{"compound": "gas-phase dissociation Hf(NH2)(NMe2)2⁺ → Hf(NMe2)2⁺ + NH2", "method": "ωB97M-V//ωB97X-D3(BJ)", "remark": "not checked against measurements", "dissociation energy at 0 K [eV]": 4.67}